First-principles data

1. layered Li2MnO3 [#12]: r²SCAN+U elastic shear modulus 91 GPa, Young modulus 221 GPa
2. Y3Ni6Ga2 [#229]: r2SCAN meta-GGA ΔHf -0.5 eV atom⁻¹